crystal  theory  Hirshfeld charge of the niobium atom in the product [e]
gas-phase oxidative addition NbHCp2 + H2O → NbH2Cp2(OH)  ωB97X-D3(BJ)  0.56